First-principles data

an adatom of Cl on free-standing monolayer 2H-WTe2 by dielectric-dependent range-separated hybrid r2SCAN (remark: such values missed their lab check) -> transition level above valence band (+1/0) 0.45 eV, transition level below conduction band (+1/0) 1.45 eV, transition level relative to the vacuum level (+1/0) -4.75 eV, transition level above valence band (0/-1) 0.66 eV, transition level below conduction band (0/-1) 1.24 eV, transition level relative to the vacuum level (0/-1) -4.54 eV
3C-SiC (F-43m) with Tl on 1.56% of the C sites (7.6×10²⁰ cm⁻³), periodic array of neutral dopants, at the undoped r2SCAN lattice, no spin-orbit coupling by r2SCAN (remark: not checked against measurements; its carriers are neither clearly free nor bound) -> magnetic moment per dopant 1.06 μB, magnetic moment on Tl 0.22 μB, magnetic moment on Tl's neighbors 0.19 μB